Calculated properties

When a dilute Si impurity in rock-salt yttrium arsenide is calculated with r²SCAN (remark: it replaces As; with a chemical potential of -3.63 eV for the replaced atom), the solution enthalpy referenced to the pure solute element is -0.95 eV.
We ran r²SCAN on a dilute Pt impurity in orthorhombic SRO (remark: it replaces Ru; with a chemical potential of -1.27 eV for the replaced atom) and found that its solution enthalpy referenced to the pure solute element is 0.84 eV.
When a dilute As impurity in Co3Fe in Fm-3m, #225 is calculated with r²SCAN (remark: it replaces Co; with a chemical potential of 0.0 eV for the replaced atom), the solution enthalpy referenced to the pure solute element is -0.05 eV.
When a dilute Bi impurity in SeZr3 in Pnma, #62 is calculated with r²SCAN (remark: it replaces Se; with a chemical potential of -3.17 eV for the replaced atom), the solution enthalpy referenced to the pure solute element is -0.75 eV.
We ran r²SCAN on a dilute Fe impurity in Mo4ScZr in F-43m, #216 (remark: it replaces Mo; with a chemical potential of 0.0 eV for the replaced atom) and found that its solution enthalpy referenced to the pure solute element is 0.25 eV.
We ran r²SCAN on a dilute Sn solute in Cr6CN2 in P-31m (remark: it replaces Cr; with a chemical potential of 0.0 eV for the replaced atom) and found that its solution enthalpy referenced to the pure solute element is 3.09 eV.
We ran r²SCAN on a dilute Ag solute in NaLuPd6O8 in Pm-3 (remark: it replaces Lu; with a chemical potential of -8.29 eV for the replaced atom) and found that its solution enthalpy referenced to the pure solute element is 0.28 eV.
We ran r²SCAN on a dilute Si impurity in Al9Co2 in P21/c, #14 (remark: it replaces Al; with a chemical potential of -0.06 eV for the replaced atom) and found that its solution enthalpy referenced to the pure solute element is 0.21 eV.
We ran r²SCAN on a dilute Ru solute in Ti2GeSi3 in C2221 (remark: it replaces Ti; with a chemical potential of -1.54 eV for the replaced atom) and found that its solution enthalpy referenced to the pure solute element is -0.87 eV.
When a dilute P impurity in nickel digermanide in Cmce, #64 is calculated with r²SCAN (remark: it replaces Ge; with a chemical potential of 0.0 eV for the replaced atom), the solution enthalpy referenced to the pure solute element is 0.12 eV.
We ran r²SCAN on a dilute Pt impurity in fcc palladium (remark: it replaces Pd) and found that its solution enthalpy referenced to the pure solute element is -0.10 eV, its dissolution enthalpy under solute-saturated conditions is 0.02 eV, its ΔV is 0.2 Å³ per solute atom and its solute magnetic moment is 0.5 μB.
When a dilute Sb impurity in L10 platinum manganese is calculated with r²SCAN (remark: it replaces Mn; with a chemical potential of -1.23 eV for the replaced atom), the solution enthalpy referenced to the pure solute element is 1.01 eV.